Q: What does ωB97M-V/SMD//B3LYP-D4 give for Si-H bond cleavage in SiH(SiH₃)₂-H (Si cluster model) by aqueous HF (associative pathway, 3 additional explicit waters, etchant concentration 1 mol/L) (remark: this method missed its lab check)?
A: The Gibbs energy barrier at 25 °C (largest rise from the reactants or any minimum reached first) is 85.8 kJ/mol, the log10 of the Eyring rate per bond in s⁻¹ (25 °C, 1 mol/L of etchant) is -2.2 and the log10 of the second-order Eyring rate constant per bond in L mol⁻¹ s⁻¹ (25 °C, dilute limit) is -2.2.